Q: What does r2SCAN give for IrLaAsF (space group P4/nmm)?
A: The Fermi-level DOS including spin-orbit effects is 0.14 per eV per atom.